Simulation summary

We ran MACE-MPA-0 (machine-learned potential) on Hg<sub>4</sub>Zn<sub>4</sub>Se<sub>5</sub>S<sub>3</sub> in P1 and found that its polycrystalline shear modulus in the Voigt-Reuss-Hill approximation is 18.60 GPa, its modulus of elasticity (Hill average) is 49.72 GPa, its largest normal-mode wavenumber at the simulation cell's Brillouin-zone center is 270.8 cm^-1, its HgZnS<sub>2</sub>–HgZnSe<sub>2</sub> mixing energy (Pna21 endmembers as reference) is 2.889 meV/atom, its Poisson's ratio (Voigt–Reuss–Hill average) is 0.336 and its v<sub>L</sub> (polycrystal) is 3.461 km s⁻¹.
When Sc<sub>4</sub>CSe<sub>3</sub> in Cmmm is calculated with MACE-MPA-0 (machine-learned potential), the polycrystalline shear modulus in the Voigt-Reuss-Hill approximation is 64.64 GPa, the modulus of elasticity (Hill average) is 158.4 GPa, the Poisson's ratio (Voigt–Reuss–Hill average) is 0.226, the v<sub>L</sub> (polycrystal) is 6.122 km s⁻¹, the polycrystalline transverse sound velocity is 3.644 km s⁻¹ and the elastic-constant Debye temperature T<sub>D</sub> is 455.9 K.
When tetragonal SiS2 in I-42d is calculated with PBEsol, the polycrystalline shear modulus in the Voigt-Reuss-Hill approximation is 19.37 GPa, the modulus of elasticity (Hill average) is 46.95 GPa, the elastic stiffness coefficient c<sub>11</sub> is 54.73 GPa, the elastic stiffness coefficient c<sub>12</sub> is -3.25 GPa, the elastic stiffness coefficient c<sub>13</sub> is 26.64 GPa and the elastic stiffness coefficient c<sub>33</sub> is 48.22 GPa.
We ran MACE-MPA-0 (machine-learned potential) on MoAu<sub>3</sub> in R-3m and found that its polycrystalline shear modulus in the Voigt-Reuss-Hill approximation is 23.33 GPa, its modulus of elasticity (Hill average) is 66.54 GPa, its elastic stiffness coefficient c<sub>11</sub> is 197.9 GPa, its elastic stiffness coefficient c<sub>12</sub> is 160.6 GPa, its elastic stiffness coefficient c<sub>13</sub> is 109.4 GPa and its elastic stiffness coefficient c<sub>33</sub> is 199.8 GPa.